ordered Cd$_{0.6}$Zn$_{0.4}$S (R3m) was studied in HSE12, where its calculated minimum direct band gap equals 2.628 eV.
TiTaCo$_{2}$Ge$_{2}$ (P4mm) was studied in DFT (LDA), where its electronic density of states near the Fermi level (within about 0.2 eV) equals 0.546 states/eV per atom.
Within PET-OMAD-S (machine-learned potential), BaN<sub>2</sub>Ti (P4/nmm, No. 129) is found to have a lowest optical phonon frequency at Γ (imaginary shown as negative) of 107.9 1/cm.
Within r2SCAN+D3(BJ)-ATM, KInCl$_{3}$ (R3) is found to have a hole eff. mass (directional harmonic avg.) of 1.444 m₀.
Rb$_{2}$LiIrF$_{6}$ (Fm-3m) was studied in GLLB-SC, where its calculated band gap E$_{g}$ equals 4.04 eV.
Ba$_{2}$FeO$_{3}$ (Immm) was studied in r2SCAN+rVV10, where its electronic density of states near the Fermi level (within about 0.4 eV) equals 0.130 states/eV per atom, its spin polarization ratio near the Fermi energy equals 19.98 % and its maximum local spin moment equals 3.461 Bohr magnetons.
Sn$_{2}$Ge$_{3}$S$_{2}$Se$_{3}$ (R3m) (ε_[0001] = -1.5%, uniaxial) was studied in DFT-PBEsol (remark: doubtful: it relaxed to a cell whose proportions differ from the given one's by over 8%; without LO-TO splitting), where its highest phonon wavenumber at q = 0 (without LO–TO splitting) equals 239 1/cm.
Within DFT-PBEsol, BaMnO$_{2}$ (Cmcm) (remark: without LO-TO splitting) is found to have a highest phonon wavenumber at q = 0 (without LO–TO splitting) of 557 1/cm.
Within DFT-HSE06, Pt5Cu (P-62m) is found to have a formation enthalpy of 0.00 eV per atom.
Rb$_{2}$Cu$_{2}$SSe (Amm2) was studied in r2SCAN+D3(BJ)-ATM, where its lowest optical phonon frequency at Γ (imaginary shown as negative) equals 30.83 1/cm, its direction-averaged optical dielectric constant equals 4.114 and its zero-frequency electronic refractive index (directional average) equals 2.028.
LiNbOsSn (F-43m) was studied in rev-vdW-DF2 (remark: without LO-TO splitting), where its highest phonon wavenumber at q = 0 (without LO–TO splitting) equals 394 1/cm.
Within DFT (LDA), NbCo4Ag (F-43m) is found to have a net magnetization of 0.47 μB per atom.